{"formula": "I4/mmm SrO2(001) on I-42m Zr3GeO8(001)", "xc": "r²SCAN+rVV10", "work of separation [J m⁻²]": 1.06, "minimum distance across the interface d_min [Å]": 2.48, "interfacial dipole shift [eV]": -0.95}
{"formula": "Al(111) deposited on BAs(110) (zinc blende structure)", "xc": "r²SCAN+rVV10 with HSE06 band edges", "Schottky barrier Φ_n [eV]": 1.38}
{"formula": "interface of Al₀.₄₃₇₅In₀.₅₆₂₅P with In₀.₂₅Al₀.₇₅As₀.₃₁₂₅P₀.₆₈₇₅ on a (110) GaAs substrate", "xc": "HSE06 + spin-orbit coupling", "conduction band offset (second layer relative to the first layer) [eV]": -0.042, "valence band offset (first layer relative to the second layer) [eV]": 0.009, "calculated energy gap of the first layer [eV]": 2.103, "calculated energy gap of the second layer [eV]": 2.070}
{"formula": "TaGe2 on AlP(001)", "xc": "DFT-r2SCAN", "γ_int [J m⁻²]": 1.38}